Calculated properties

| Crystal | Space group | Method | Theoretical ΔE (lowest direct gap − fundamental gap, free-standing 1L) [eV] | Monolayer ionization potential [eV] | ΔE_vac across an isolated layer [eV] | Theoretical bandgap difference ΔEg (isolated layer minus bulk crystal) [eV] | net sheet magnetisation of a free-standing layer [μB per nm²] |
|---|---|---|---|---|---|---|---|
| MoO3 | C2221, orthorhombic | r2SCAN+D4 | 0.00 | 8.18 | 0.00 | 0.08 | 0 |